First-principles data

When the (11-20) surface of WC-type NbN in P-6m2 (14.6 Å film) is calculated with r²SCAN+rVV10, the density of states within about 0.2 eV of the Fermi energy is 0.326 states/eV per atom. We ran HSE06 on Ba2MnFeO6 in P4/mmm and found that its maximum local spin moment is 3.501 Bohr magnetons. We ran PBE on a N-for-O substitution in ReMgSr2O6 in Fm-3m, no. 225 (site fraction 1/24) and found that its lattice parameter a is 7.966 angstrom, its average distance from the dopant site to its 2 nearest neighbors is 1.948 angstrom and its relative change in volume per atom is 0.331 %. When Be in P63/mmc is calculated with PBE, the density of states within about 0.4 eV of the Fermi energy is 0.066 states/eV per atom, the direction-averaged Drude plasma frequency is 5.680 eV, the ωp (basal plane) is 6.090 eV, the unscreened plasma frequency along c is 4.756 eV, the direction-averaged resistivity scaling figure of merit (ρ0λ) is 19.32 10⁻¹⁶ Ω m² and the ρ0λ within the basal plane is 17.20 10⁻¹⁶ Ω m². When a Ge-for-Si substitution in low cristobalite (silicon dioxide) (site fraction 1/8) is calculated with PBEsol, the lattice parameter a is 5.008 angstrom and the c lattice constant is 6.968 angstrom. When Te substituting for P (site 2 of 3) in Al4P3As in R3m (1 in 12) is calculated with PBE+D4 (remark: doubtful: the moment doesn't fit the electron count, so bands are partly filled on this k-mesh), the net spin magnetisation per cell is 0.627 Bohr magnetons and the maximum local spin moment is 0.105 Bohr magnetons. We ran PBEsol on the (110) surface of B19 TiAu in Pmma (7.3 Å film) and found that its average distance from each atom to its closest neighbor is 2.680 angstrom, its height difference between the highest and lowest nuclei in the film is 5.872 angstrom and its shortest interatomic contact is 2.643 angstrom. We ran SevenNet-l3i5+D3(BJ) (machine-learned potential) on a neutral In vacancy (next to 3 As and 1 P) in In3PAs2 in P3m1 (24-atom cell, from the pure elements) and found that its defect formation enthalpy ΔHf is 2.1 eV.